Simulation summary

Compound, Space group, Case, Theory, Remark, Initial-state O 1s core-level binding energy shift relative to the pristine crystal for an atom 4.3 Å from the defect center [eV]
monoclinic HfO₂, "P2₁/c, #14", "complex formed by substitutional Si on the Hf site and substitutional Y on the Hf site, charge -1", r2SCAN meta-GGA, such values missed their lab check, -0.31